Calculated properties

[r2SCAN+rVV10] a free-standing (011) film of 8 cation layers cut from polar orthorhombic (Pmn21) HfO2, indexed on a 3.4 × 5.1 × 3.8 Å cell, bare, faces named by its polarization as cut (remark: not checked against measurements; the film left that phase as it relaxed, and what it became depends on the search; the phase may yet survive in DFT; a lower form may have been missed): half the slab's total excess 2D stress along the 6.81 Å lattice vector (tensile positive) = 8.56 N/m, excess stress per surface transverse to the 6.81 Å cell edge (positive values tensile) = -4.53 N/m, unsigned excess shear stress τ per film face along the cell's 6.81 Å side = 2.99 N/m